Simulation summary

Task: estimate the PBEsol result for a (10-10) surface slab of K2AlF6 (around 10 Å in thickness, indices relative to the ordered structure's axes).
Answer: density of states within about 0.2 eV of the Fermi energy 1.516 states/eV per atom

Task: estimate the r2SCAN result for a (110)-oriented surface of RuPtNi3Al5 [P4mm] (4.2-Å-thick slab) (remark: doubtful).
Answer: density of states within about 0.2 eV of the Fermi energy 0.565 states/eV per atom

Task: estimate the HISS result for a (110)-oriented surface of Rh3Cu7 [C2/m] (14.1-Å-thick slab).
Answer: density of states within about 0.2 eV of the Fermi energy 0.344 states/eV per atom

Q: What does HSE06 give for the (110) surface of Nb3In [P4/mmm] (7.2 Å film)?
A: The density of states within about 0.2 eV of the Fermi energy is 0.695 states/eV per atom.

Task: estimate the PBEsol result for the (100) surface of ScFeC2 [P4/nmm] (6.6 Å film).
Answer: density of states within about 0.2 eV of the Fermi energy 0.643 states/eV per atom, spin polarization near the Fermi level -48.91 % and highest spin magnetic moment among all atomic sites 1.730 μ_B

Q: What does HSE06 give for a (100) surface slab of ZrAu2 (~7 Å thick, outermost Au replaced by Ag)?
A: The density of states within about 0.2 eV of the Fermi energy is 0.756 states/eV per atom.

Q: What does v2-sregTM give for a (0001)-oriented surface of Co2AlGe2 [P-3m1] (14.1-Å-thick slab)?
A: The density of states within about 0.2 eV of the Fermi energy is 0.381 states/eV per atom.

Q: What does r2SCAN give for the (001) surface of Sr2O5I [C2] (5.6 Å film)?
A: The density of states within about 0.2 eV of the Fermi energy is 0.594 states/eV per atom.

Q: What does r2SCAN+D3(BJ)-ATM give for Hf3ZrC2Sn2 [P3m1]?
A: The density of states within about 0.2 eV of the Fermi energy is 0.363 states/eV per atom.

Q: What does PBEsol give for MnCoPtGa [F-43m]?
A: The density of states within about 0.2 eV of the Fermi energy is 0.242 states/eV per atom, the average Fermi velocity is 6.975 10⁵ m/s, the spin polarization near the Fermi level is 79.46 %, the polycrystalline shear modulus in the Voigt-Reuss-Hill approximation is 70.99 GPa, the E_VRH is 191.0 GPa and the single-crystal elastic constant C11 is 252.3 GPa.

Task: estimate the HSE06+D3(BJ) result for Ta2BSe2 [R-3m].
Answer: density of states within about 0.2 eV of the Fermi energy 0.253 states/eV per atom

Task: estimate the HISS result for the (11-20) surface of YGaGe [P3m1] (6.2 Å film) (remark: doubtful: the cell's symmetry or starting geometry may have kept it from a lower structure).
Answer: density of states within about 0.2 eV of the Fermi energy 0.447 states/eV per atom